We ran DFT-LDA on O replacing N (O_N) in tungsten molybdenum nitride WMoN₂ (space group #194) (1 in every 16 substituted) (remark: doubtful: it includes the strain energy of another functional's geometry) and found that its ΔE_sub is -0.16 eV.
When Al replacing Ge (Al_Ge) in scheelite-type hafnium germanate (1 in every 4 substituted) is calculated with DFT-LDA (remark: doubtful: it includes the strain energy of another functional's geometry), the ΔE_sub is -1.67 eV.